DFT results

Task: estimate the RPBE//r²SCAN+rVV10 result for the etch step *TiF + *F → TiF2(g) (the Ti is an adatom, and takes F from the terrace) on Ti(0001) with a terrace F coverage of 0.8 nm⁻² (simulation cell with a 1.19 nm² cross-section parallel to the surface) (remark: not checked against measurements; a higher saddle may lie on the way; its electronic state is in doubt; r2SCAN+rVV10's magnetism here may be an artefact; the open-shell product is less sure).
Answer: overall barrier including desorption (largest rise from any state to a later one) 3.27 eV